Simulation summary

adsorbate-free InP(110), reaction H2 → H* + H* (dissociative adsorption), 1.47 nm² simulation cell | ωB97M-V//r2SCAN+rVV10 (remark: not checked against measurements) | adsorption energy before reaction (negative if bound) -0.12 eV | reaction energy (from the separated reactants to the product) 0.07 eV | reaction energy (from the separated reactants to the product, at the best site found) -0.38 eV
SiO₂(101) (α-cristobalite) with a surface hydroxyl density of 4.9 nm⁻² in the form of single silanols, etch step (*CH2)2(*O)SiF + H(g) → (*CH2)(*O)SiHF + *CH2• (H• breaking the Si-C back bond, from the Si side; CH2 in place of two of the site's O neighbours), in-plane supercell area: 1.63 nm2 | ωB97M-V//r2SCAN+rVV10 with a CCSD(T) cluster correction (remark: not checked against measurements) | adsorption energy before reaction (negative if bound) 0.02 eV
Ge(110), with one H on each top Ge atom, etch step (*Ge)(*GeH)2Ge(CH3) + HF(g) → (*Ge)(*GeH)GeF(CH3) + *GeH2 (HF breaking the Ge-Ge chain bond), 1.36 nm² cell | RPBE//r2SCAN+rVV10 (remark: not checked against measurements) | adsorption energy before reaction (negative if bound) -0.03 eV | reaction energy (from the separated reactants to the product) 1.26 eV
monoclinic HfO₂(1̄11) ALD starting surface with 2.3 terminal hydroxyls and 2.3 bridging hydroxyls (OH) per nm², reaction O-H* + Sb(OEt)3 → O-Sb(OEt)2* + EtOH (first ligand exchange), 1.31 nm² simulation cell | rev-vdW-DF2//r2SCAN+rVV10 (remark: not checked against measurements; other bonds change too) | adsorption energy before reaction (negative if bound) -2.09 eV | reaction energy (from the separated reactants to the separated products) -0.92 eV | reaction energy (from the separated reactants to the adsorbed products, before desorption) -1.88 eV | desorption energy of the gaseous product 0.97 eV
β-Si3N4(0001) with 6.0 OH and 6.0 NH per nm², etch step (*N)2SiF2 + HCl(g) → (*N)SiClF2 + *NH (HCl breaking the Si-N back bond; once the site has reacted with 1 HF; the site also has a dative bond to *NH2), 1.50 nm² cell | RPBE//r2SCAN+rVV10 (remark: not checked against measurements; a proton is already shared or passed in the adsorbed state; other bonds change too; the surface is metastable, as it has a lower form) | adsorption energy before reaction (negative if bound) -0.02 eV
Cl-terminated Si(100)-(2×1), one Cl per dimer atom, etch step (*Si)2(*SiCl)GeCl + Cl(g) → (*Si)(*SiCl)GeCl2 + *Si• (Cl• breaking the Ge-Si back bond, from the Ge side; Ge in place of the reacting Si atom), in-plane supercell area: 1.18 nm2 | HSE06-D3(BJ)//r2SCAN+rVV10 (remark: not checked against measurements; without the halogen atom's spin-orbit coupling) | adsorption energy before reaction (negative if bound) -0.24 eV | reaction energy (from the separated reactants to the product) -1.09 eV
bare (112̄0) face of 4H-SiC, etch step CH2F2(g) → CH2 (on 1 Si) + 2 F (each on 1 Si) (CH2F2 breaking its C-F bond), in-plane supercell area: 1.07 nm2 | rev-vdW-DF2//r2SCAN+rVV10 (remark: not checked against measurements) | adsorption energy before reaction (negative if bound) -0.49 eV
otherwise clean GaAs(001)-c(4×4)α, reaction H2(g) + Cl* → H* + HCl(g) (exchange with a surface group; the molecule's H atom bonds to the surface group's Cl atom, and the rest of the molecule stays on the surface) at a surface Ga atom, a neighbouring As bears H, the dimer is the middle one of its block, 1.28 nm² cell | RPBE//r2SCAN+rVV10 (remark: not checked against measurements) | adsorption energy before reaction (negative if bound) 0.03 eV | reaction energy (from the separated reactants to the separated products) 0.89 eV | reaction energy (from the separated reactants to the adsorbed products, before desorption) 1.02 eV | desorption energy of the gaseous product -0.13 eV
OH-terminated α-Al₂O₃(0001) with a bridging-OH coverage of 15.3 per nm², reaction O-SiMe3* + WF6 → O-WF5* + SiMe3F (inhibitor's displacement; following O-H* + SiMe3(NMe2) → O-SiMe3* + HNMe2; the grafted Si is bonded to one O of the surface), 1.37 nm² simulation cell | RPBE//r2SCAN+rVV10 (remark: not checked against measurements) | adsorption energy before reaction (negative if bound) 0.18 eV | reaction energy (from the separated reactants to the separated products, at the best site found) -1.30 eV
clean Sc₂O₃(111) surface of the bixbyite phase, ligand transfer O* + SOCl2 → O-SOCl* + Cl*, which hands Cl to a top Sc atom (originally bonded to 5 O), in-plane supercell area: 1.67 nm2 | RPBE//r2SCAN+rVV10 (remark: not checked against measurements) | adsorption energy before reaction (negative if bound) -0.05 eV
Cl/Si₀.₅Ge₀.₅(100)-(2×1) at a coverage of one Cl on each dimer atom, etch step Cl2(g) → Cl (held as an anion, near the surface but with no covalent bond to it) + Cl (on the site's neighbour Ge and the site's own Si), with the surface's Ge-Si (the named bond) parted (the first reaction of Cl2 near the Si-Ge dimer bond of (*Ge)2(*GeCl)SiCl), near the site: one Ge that starts bonded to Cl at 2.16, Si at 2.40, Si at 2.41 and Si at 2.46 Å, 1.22 nm² cell | RPBE//r2SCAN+rVV10 (remark: not checked against measurements; one random arrangement of the alloy) | adsorption energy before reaction (negative if bound) 0.10 eV | reaction energy (from the separated reactants to the product) 0.75 eV
2×1-reconstructed Ge(001), otherwise H-terminated, reaction Ge2H6(g) → GeH3* + GeH3* (dissociative adsorption; GeH3 goes to the Ge atom and GeH3 to the Sn atom) at neighbouring atoms of two dimers in one row (bare Ge and bare Sn), 2.56 nm² simulation cell | HSE06-D3(BJ)//r2SCAN+rVV10 with a ωB97M-V cluster correction (remark: not checked against measurements) | adsorption energy before reaction (negative if bound) -0.65 eV | reaction energy (from the separated reactants to the product) -2.27 eV